DFT results

With r2SCAN, we obtain for Sn2InAgBa (space group Imm2) a crystallographic density Dx of 6.897 g/cm³, an average nearest-neighbor distance of 2.972 angstrom, an a of 4.882 angstrom, a lattice constant b of 4.996 angstrom, a lattice constant c of 11.79 angstrom and a mean Ag-site bond distance (CN = 5) of 2.813 angstrom.
Calculations on V3Ta2WC3 (space group P3m1) with r2SCAN yield a crystallographic density Dx of 11.20 g/cm³, an average nearest-neighbor distance of 2.076 angstrom, an a of 2.997 angstrom, a lattice constant c of 14.00 angstrom and a mean W-site bond distance (CN = 3) of 2.122 angstrom.